| compound | space group | system | method | remark | result |
|---|---|---|---|---|---|
| CuAl2 | I4/mcm | free-standing 1.1 nm thick (100) film, 11 atomic layers, both faces Al-terminated and cut 1.09 Å above the next Al layer | RPBE on rescaled r2SCAN geometries | - | Fermi-level DOS per atom 0.372 states/(eV atom) |
| Cl-doped Σ5 (310)[001] symmetric tilt grain boundary in bcc Mo | - | 1.27 solute atoms per nm² | GGA-PBEsol | the same calculation in r2SCAN missed its lab check | segregation energy at the most stable site, relative to the most stable site in bulk Mo (negative = bound) -1.56 eV |
| clean TiN(100) | - | MoO2Cl2 adsorbed on a full inhibitor layer of 3-hexyne (bound by hexyne → C6H9* + ½ H2; 2.8 per nm²), less one molecule per cell,, 1.78 nm² cell | transition-state theory on optB88-vdW//r2SCAN+rVV10 | not checked against measurements; its electronic state is in doubt; with estimated vibrations | activation energy for molecular desorption from the Arrhenius equation at 400 °C 3.73 eV; log10(k_des/s⁻¹) for molecular desorption at 250 °C -16.8; log10(k_des/s⁻¹) for molecular desorption at 400 °C -8.8; log10(k_des/s⁻¹) for molecular desorption at 550 °C -3.7 |
| hydrogen transfer from adsorbed CHC to the N-terminated ε-TaN(10-11) surface to form adsorbed C2 | - | - | r2SCAN+rVV10//rev-vdW-DF2 | the same calculation in rev-vdW-DF2 missed its lab check | barrier height from the adsorbed reactant to the transition state 0.95 eV |
| the reactant complex of the gas-phase insertion Si(CH3)3(N(CH3)2) + SiF2 → CH3N(CH3)Si(CH3)2SiF2CH3 | - | singlet | r2SCAN-D4//ωB97X-D3(BJ) | not checked against measurements | relative enthalpy ΔH at 298 K (isolated reactants taken as zero) -88.7 kJ mol⁻¹ |
| C–O bond scission in cyclo[CH(O)CHCHCHCH]* to give C5H5* and O* on Co(0001) | - | - | r2SCAN+rVV10//rev-vdW-DF2 | the same calculation in rev-vdW-DF2 missed its lab check | barrier height from the adsorbed reactant to the transition state 0.80 eV |
| gaseous TeCl(NHtBu) | - | - | PBE0-D3(BJ) | - | molecular dipole moment 2.93 D; ε_HOMO -6.19 eV; theoretical ΔE_HOMO-LUMO 4.36 eV; ZPE correction to the electronic energy 365.9 kJ mol⁻¹; standard-state entropy at 298 K 418 J/(mol K); harmonic ν̃ of the most intense IR band 527 cm⁻¹ |
| β-phase Si3N4 (0001) surface with areal densities of 6.0 NH2/nm² and 6.0 NH/nm² | - | band of the scissor of NH2 bonded to Si (4 modes per cell) at the reacting site after the step Mo(CO)6 → Mo(CO)5* + CO, 1.5 nm² cell | GGA-PBEsol | such values missed their lab check in r2SCAN+rVV10; the product may have lower forms | ω_harm (intensity-weighted mean) 1469 cm⁻¹ |